YMgSi (space group I4/mmm), (110) surface | r2SCAN | work function: 2.9 eV
B2BePt2(1 0 3) (space group I4/mmm) | PBE | work function: 4.8 eV
C2La2Te(1 1 1) (space group C2/m) | r²SCAN+rVV10 | work function: 2.7 eV
β-USi2 (space group P6/mmm), (11-20) surface | PBE | work function: 3.8 eV [experiment: USi2 (phase not stated): work function = 3 eV (thermionic emission)]